Computed values

SOGGA gives Ag2CdS2 (P2_1/c) (remark: without LO-TO splitting) a top optical phonon of 321 cm⁻¹.
PBEsol predicts that Zr3VCN3 (P4/mmm) (remark: not the ground state; without LO-TO splitting) has a top optical phonon of 589 cm⁻¹.
EAM (force field) predicts that Ag7Al3 (C2/m) (remark: without LO-TO splitting) has a top optical phonon of 241 cm⁻¹.
EAM (force field) predicts that Fe3Pt2PdNi6 (Pmm2) (remark: without LO-TO splitting) has a top optical phonon of 284 cm⁻¹.
MACE-MPA-0 (machine-learned potential) gives Ta6FeSb2 (P-62m) (remark: without LO-TO splitting) a top optical phonon of 176 cm⁻¹.
PBEsol predicts that LaPd2Al2 (P4/nmm) (biaxially strained by +0.5% in the (001) plane) (remark: without LO-TO splitting) has a top optical phonon of 307 cm⁻¹.
MACE-MPA-0 (machine-learned potential) predicts that Nb2Co3NiSi6 (R3m) (remark: without LO-TO splitting) has a top optical phonon of 363 cm⁻¹.
SevenNet-l3i5 (machine-learned potential) predicts that Ti3MoSi4 (Pm) (remark: without LO-TO splitting) has a top optical phonon of 450 cm⁻¹.
MACE-MPA-0 (machine-learned potential) predicts that SrCoCuGa2 (P4/mmm) (remark: without LO-TO splitting) has a top optical phonon of 327 cm⁻¹.
PBEsol predicts that Cd4HgZnS6 (P3m1) (remark: without LO-TO splitting) has a top optical phonon of 322 cm⁻¹.
MACE-MPA-0 (machine-learned potential) gives U2Ta (I4/mmm) (remark: without LO-TO splitting) a top optical phonon of 135 cm⁻¹.
EAM (force field) predicts that Ta4Au (Fmmm) (remark: doubtful: it relaxed to a cell whose proportions differ from the given one's by over 8%; without LO-TO splitting) has a top optical phonon of 162 cm⁻¹.
PET-MAD-S 1.6 (machine-learned potential) predicts that BeCu2PbTe4 (I-4) (remark: without LO-TO splitting) has a top optical phonon of 407 cm⁻¹.
PET-OMat-S (machine-learned potential) predicts that Mg4PdAu2 (R-3m) (remark: without LO-TO splitting) has a top optical phonon of 264 cm⁻¹.
r²SCAN gives TlIBr6 (R-3m) (remark: without LO-TO splitting) a top optical phonon of 220 cm⁻¹.
PET-MAD-S 1.6 (machine-learned potential) gives Ag4TiGeSe2Te4 (Cm) (remark: without LO-TO splitting) a top optical phonon of 281 cm⁻¹.